DFT results

Compound & Space group & Theory & Mean distance from the Sc site to its 4 nearest neighbours [Å] \\
\hline
YScGa4N6 & Cm & GGA-PBE & 2.124 \\